Simulation summary

PBEsol gives Ti substituting for Ta in Ta2Nb2Ru [I4/mmm] (1 in 10) a substitution energy E_sub of -0.29 eV.
PET-OMat-S (machine-learned potential) predicts that ordered Pd3PtZn1.5Cd0.5 [I4mm] has a bulk modulus of 152 GPa.
PET-OMAD-S (machine-learned potential) gives Ba3 P4 Zn2 [C2/m] a bulk modulus of 46 GPa.
LDA gives zinc aluminate [Cmcm] a directionally averaged hole effective mass (harmonic mean) of 1.458 m_e.
r2SCAN+rVV10 predicts that a calcium pyroniobate(110) slab [C2/m] (film 5.5 angstroms in thickness) has a surface formation energy of 0.94 J/m^2.
MACE-MPA-0 (machine-learned potential) predicts that O_N (site 6 of 7) in Hf1 N7 Ti1 Zr5 [Cm] (1 out of 21) has a substitution energy E_sub of -1.55 eV.
rev-vdW-DF2 predicts that the (11-20) surface of SrCu2Se2 [P-3m1] (6.2 Å film) (remark: doubtful: it includes the strain energy of another functional's geometry) has a surface formation energy of 0.53 J/m^2.
r2SCAN gives a palladium phosphide sulfide(001) slab [P2_13] (film 5.8 angstroms in thickness) (remark: doubtful: it includes the strain energy of another functional's geometry) a surface formation energy of 0.45 J/m^2.
LDA predicts that Sr substituting for Rb (site 2 of 2) in CsRb4Br5 [Immm] (1 in 12) has a substitution energy E_sub of 0.82 eV.
PET-OMAD-S (machine-learned potential) gives the (11-20) surface of Pb4CdSTe4 [R-3m] (6.6 Å film) a surface formation energy of 0.45 J/m^2.
HSE06 gives an ordered CdSn0.5Ge0.5P2(100) slab [I-4] (film 14.5 angstroms in thickness) a calculated bandgap energy of 1.44 eV.
r2SCAN+rVV10 gives In1 Ni2 Sn4 Y4 [P-1] a density of states within about 0.4 eV of the Fermi energy of 0.434 states/eV per atom.